First-principles data

r²SCAN+rVV10 run on one Ir atom adsorbed on free-standing monolayer h-BN perforated by a six-atom (one-ring) hole (remark: not checked against measurements; the atom falls into the opening, which then holds it; leaving the opening costs more) finished: activation energy for penetration of the sheet from the site where it lands = 0.00 eV